Computed values

Task: estimate the r²SCAN on HSE06 geometries result for a lutetium–zirconium defect pair (Lu_Hf–Zr_Hf) in monoclinic HfO2 (space group P2_1/c, No. 14) (charge +1, spin 1, about C1 symmetry, nucleus: O with 3 Hf at 2.04 to 2.17 Å, 2.61 Å from the atom with the most spin).
Answer: quadrupole coupling eQVzz/h of ¹⁷O -2.26 MHz and net spin on the atom (in its Voronoi cell) 0.137 electrons

Q: What does r²SCAN on HSE06 geometries give for a gold dopant on an aluminum site in α-Al2O3 (space group R-3c, No. 167) (charge -1, spin 1/2, about C1 symmetry, nucleus: O with 3 Al at 1.81 to 1.93 Å and 1 Au at 2.05 Å, 2.05 Å from the atom with the most spin) (remark: the sign means little, as η is near 1)?
A: The quadrupole coupling eQVzz/h of ¹⁷O is -2.69 MHz.

Task: estimate the r²SCAN on HSE06 geometries result for Al on Hf's site next to Si on Hf's site in HfZrO4 (space group Pc) (polar orthorhombic phase, Hf and Zr in alternate (001) planes, charge 0, spin 1/2, about C1 symmetry, nucleus: O with 1 Al at 1.83 Å and 1 Zr at 2.15 Å, with the most spin) (remark: a lower, rearranged state exists).
Answer: quadrupole coupling eQVzz/h of ¹⁷O -10.6 MHz and net spin on the atom (in its Voronoi cell) 0.656 electrons